Calculated properties

[r2SCAN] a Si vacancy near the interface of SiO2 on 4H-SiC(1-100), 3.7 Å into the 4H-SiC from interface 1, at a site bonded to 4 C (remark: one site in one model; a metastable level in HSE06; the defect moves or rebonds away from this site; the same calculation in HSE06 missed its lab check): E(+1/-1) − EV in terms of the 4H-SiC valence band edge = 1.37 eV